hybrid DFT (HSE06) predicts that oxygen-site sulfur (S_O) (next to 1 Mo) in La6MoO12 in R-3 (8.33% S doping) has a theoretical width of the largest electronic gap close to EF of 3.133 eV and a theoretical energy gap between occupied and unoccupied states of 3.133 eV. M05 gives Ta2VO6 in P-31m a theoretical width of the largest electronic gap close to EF of 2.856 eV, a theoretical energy gap between occupied and unoccupied states of 2.856 eV and a largest local magnetic moment (spin contribution) of 2.560 Bohr magnetons. HSEsol predicts that Fe substituting for Ge in Ga2GeO5 in Pnnm (1 in 4) (remark: doubtful) has a theoretical width of the largest electronic gap close to EF of 1.825 eV. hybrid DFT (HSE06) gives lutetium-site yttrium (Y_Lu) (site 3 of 4) in Sr3Lu4O9 in R3 (on 1 of 8 sublattice sites) a theoretical width of the largest electronic gap close to EF of 5.016 eV and a theoretical energy gap between occupied and unoccupied states of 5.016 eV. MS0 gives InGa5P4As2 in Cm a theoretical width of the largest electronic gap close to EF of 1.339 eV and a theoretical energy gap between occupied and unoccupied states of 1.339 eV. r2SCAN0 gives a neutral tin-on-titanium antisite defect (Sn_Ti) (site 2 of 2) in Ti2Sn3S8Se2 in P3m1 (supercell size: 45 atoms) (remark: doubtful) a theoretical width of the largest electronic gap close to EF of 1.323 eV and a theoretical energy gap between occupied and unoccupied states of 1.323 eV. hybrid DFT (HSE06) gives CuRhF6 in P-31c a theoretical width of the largest electronic gap close to EF of 2.400 eV, a theoretical energy gap between occupied and unoccupied states of 1.434 eV and a largest local magnetic moment (spin contribution) of 1.221 Bohr magnetons. DFT (r2SCAN) gives zircon-type ScAsO4 a theoretical width of the largest electronic gap close to EF of 4.541 eV and a theoretical energy gap between occupied and unoccupied states of 4.541 eV.